Simulation summary

Q: What does DFT (r2SCAN) give for NaAlSe2 (I-42d)?
A: The bulk modulus is 32 GPa.

Q: What does DFT (r2SCAN) give for orthorhombic ErSi (No. 62)?
A: The bulk modulus is 99 GPa.

Task: estimate the r2SCAN+U result for berdesinskiite (TiV₂O₅).
Answer: bulk modulus 210 GPa

Q: What does DFT (r2SCAN) give for Zr4O (R-3)?
A: The bulk modulus is 127 GPa.

Q: What does DFT (r2SCAN) give for monoclinic Cu₁₆In₇SbO₃₂ (No. 5)?
A: The bulk modulus is 160 GPa.

Task: estimate the DFT (r2SCAN) result for tetragonal Zr₃Al₂ (No. 136).
Answer: bulk modulus 111 GPa

Q: What does DFT (r2SCAN) give for orthorhombic Sc₁₁Mg₉Ni₄ (No. 65)?
A: The bulk modulus is 60 GPa.

Q: What does r2SCAN+rVV10 give for KIn2Sb2 (C2/m)?
A: The bulk modulus is 26 GPa.